Computed values

formula	system	theory	remark	shortest Cl_ads–Ta_surf bond distance [Å]	shortest Al_ads–N_surf bond distance [Å]	largest adsorption-induced change in Al-Cl bond length [Å]
AlCl₃/c-TaN(100), clean surface, distorted	coverage 0.65 per nm², intact	r2SCAN+rVV10	the thin slab distorts; the surface is metastable, as it has a lower form	2.65	1.83	0.139